DFT results

- amorphous Ta2O5 with 4.7 OH per nm², reaction C4H10O3P* + H2 → BuPO3H2 + H* at a full inhibitor layer of butylphosphonic acid (bound by BuPO3H2 + OH* → PC4H10O3* + H2O; 4.7 per nm²), 1.27 nm² cell: r2SCAN+rVV10 (remark: one patch of a glass that a learned potential made; the reference surface relaxed to a lower form; the slab has a lower form) final-state (FS) bond length of the new H–Ta bond 1.78 angstrom